Simulation summary

RuIrCo3 (space group Imm2), (010) surface, 7.1 Å film / HSE06 (remark: doubtful: it includes the strain energy of another functional's geometry) / surface energy 2.0 J/m2
Hf₅ZrC₃N₃ (space group Amm2), neutral antisite C on the N sublattice (next to 5 Hf and 1 Zr), 24-site supercell / HSE06 / density of states within about 0.4 eV of the Fermi level 0.165 states/eV per atom